{"formula": "polar orthorhombic (Pca21) ZrO2", "case": "(111) film at +2% biaxial strain", "xc": "r²SCAN+rVV10", "effective number of nearest neighbors of Zr": 6.6, "average bond length of Zr [Å]": 2.155, "effective number of nearest neighbors of O": 3.4, "average bond length of O [Å]": 2.154}